Simulation summary

At the r2SCAN level, Ru (space group P6_3/mmc) (in tension along [0001], other stresses relaxed) shows a lateral strain ε_lat normal to the plane containing the load axis and [2-1-10] at 1% longitudinal tensile strain of -0.2 %, a lateral strain ε_lat normal to the plane containing the load axis and [2-1-10] at 2.5% longitudinal tensile strain of -0.5 % and a lateral strain ε_lat normal to the plane containing the load axis and [2-1-10] at 5% longitudinal tensile strain of -1.0 %. According to r2SCAN, TiN (space group Fm-3m) (under a constant hydrostatic tension of 2 GPa, in tension along [100], other stresses relaxed, stress and strain counted from the hydrostatic state) has a lateral strain ε_lat normal to the plane containing the load axis and [010] at 1% longitudinal tensile strain of -0.2 %, a lateral strain ε_lat normal to the plane containing the load axis and [010] at 2.5% longitudinal tensile strain of -0.4 %, a lateral strain ε_lat normal to the plane containing the load axis and [010] at 5% longitudinal tensile strain of -0.8 % and a lateral strain ε_lat normal to the plane containing the load axis and [010] at 7.5% longitudinal tensile strain of -1.1 %. According to r2SCAN, GaN (space group P6_3mc) (wurtzite structure, in tension along [2-1-13], other stresses relaxed) has a transverse strain along [01-10] at 15% tensile strain of -1.5 %, a transverse strain along [01-10] at 17.5% tensile strain of -1.5 %, a transverse strain along [01-10] at 20% tensile strain of -1.4 %, a transverse strain along [01-10] at 21.2% tensile strain of -1.3 % and a transverse strain along [01-10] at 22.5% tensile strain of -0.7 %. At the r2SCAN level, Al (space group Fm-3m) (under a constant hydrostatic tension of 2 GPa, in tension along [111], other stresses relaxed, stress and strain counted from the hydrostatic state) shows a transverse strain along [1-10] at 15% tensile strain of -2.5 %. According to r2SCAN, CoSi2 (space group Fm-3m) (fluorite-type structure, in compression along [111], other stresses relaxed) has a [1-10] lateral strain at a longitudinal compressive strain of 0.8% of 0.2 %, a [1-10] lateral strain at a longitudinal compressive strain of 2% of 0.6 %, a [1-10] lateral strain at a longitudinal compressive strain of 4% of 1.1 % and a [1-10] lateral strain at a longitudinal compressive strain of 6% of 1.7 %. At the r2SCAN level, RuAl (space group Pm-3m) (in tension along [111], other stresses relaxed) (remark: run without spin, though a magnetic state lies lower at the highest stress) shows a transverse strain along [1-10] at 1% tensile strain of -0.3 %, a transverse strain along [1-10] at 2.5% tensile strain of -0.6 %, a transverse strain along [1-10] at 5% tensile strain of -1.2 %, a transverse strain along [1-10] at 7.5% tensile strain of -1.8 %, a transverse strain along [1-10] at 10% tensile strain of -2.4 % and a transverse strain along [1-10] at 12.5% tensile strain of -3.0 %. According to r2SCAN, an ordered alloy with Si on 1 of 8 Ga sites in GaAs (space group F-43m) (neutral Ga7SiAs8 cell of symmetry F-43m, in tension along [111], other stresses relaxed) has a transverse strain along [1-10] at 15% tensile strain of -2.1 %, a transverse strain along [1-10] at 17.5% tensile strain of -2.2 %, a transverse strain along [1-10] at 18.8% tensile strain of -2.2 % and a transverse strain along [1-10] at 20% tensile strain of -2.2 %. According to r2SCAN, WSi2 (space group I4/mmm) (C11b structure, under a constant hydrostatic pressure of 4 GPa, in tension along [001], other stresses relaxed, stress and strain counted from the hydrostatic state) has a lateral strain ε_lat normal to the plane containing the load axis and [100] at 1% longitudinal tensile strain of -0.2 %, a lateral strain ε_lat normal to the plane containing the load axis and [100] at 2.5% longitudinal tensile strain of -0.4 %, a lateral strain ε_lat normal to the plane containing the load axis and [100] at 5% longitudinal tensile strain of -0.9 % and a lateral strain ε_lat normal to the plane containing the load axis and [100] at 7.5% longitudinal tensile strain of -1.3 %. At the r2SCAN level, Mo (space group Im-3m) (under a constant hydrostatic pressure of 8 GPa, in tension along [111], other stresses relaxed, stress and strain counted from the hydrostatic state) shows a lateral strain ε_lat normal to the plane containing the load axis and [1-10] at 1% longitudinal tensile strain of -0.3 %, a lateral strain ε_lat normal to the plane containing the load axis and [1-10] at 2.5% longitudinal tensile strain of -0.8 %, a lateral strain ε_lat normal to the plane containing the load axis and [1-10] at 5% longitudinal tensile strain of -1.6 %, a lateral strain ε_lat normal to the plane containing the load axis and [1-10] at 7.5% longitudinal tensile strain of -2.3 %, a lateral strain ε_lat normal to the plane containing the load axis and [1-10] at 10% longitudinal tensile strain of -3.0 % and a lateral strain ε_lat normal to the plane containing the load axis and [1-10] at 12.5% longitudinal tensile strain of -3.7 %. According to r2SCAN, NbN (space group Fm-3m) (in tension along [111], other stresses relaxed) (remark: in r2SCAN the structure is unstable, or nearly so, even before it's strained) has a transverse strain along [1-10] at 45% tensile strain of -8.7 %, a transverse strain along [1-10] at 47.5% tensile strain of -8.8 %, a transverse strain along [1-10] at 50% tensile strain of -9.0 %, a transverse strain along [1-10] at 52.5% tensile strain of -9.1 %, a transverse strain along [1-10] at 55% tensile strain of -9.2 % and a transverse strain along [1-10] at 57.5% tensile strain of -9.2 %. At the r2SCAN level, Ir (space group Fm-3m) (in tension along [110], other stresses relaxed) (remark: past the first instability in r2SCAN) shows a transverse strain along [001] at 8.8% tensile strain of -3.3 %, a transverse strain along [001] at 10% tensile strain of -3.9 %, a transverse strain along [001] at 11.2% tensile strain of -4.5 % and a transverse strain along [001] at 12.5% tensile strain of -5.2 %. According to r2SCAN, TaN (space group P-6m2) (WC-type structure, in compression along [2-1-10], other stresses relaxed) (remark: past the first instability in r2SCAN) has a transverse strain ε⊥ orthogonal to [0001] and the load under an applied compressive strain of 22% of 5.3 %, a transverse strain ε⊥ orthogonal to [0001] and the load under an applied compressive strain of 22.8% of 5.4 %, a transverse strain ε⊥ orthogonal to [0001] and the load under an applied compressive strain of 23.4% of 5.6 %, a transverse strain ε⊥ orthogonal to [0001] and the load under an applied compressive strain of 24% of 5.7 % and a transverse strain ε⊥ orthogonal to [0001] and the load under an applied compressive strain of 26% of 5.7 %.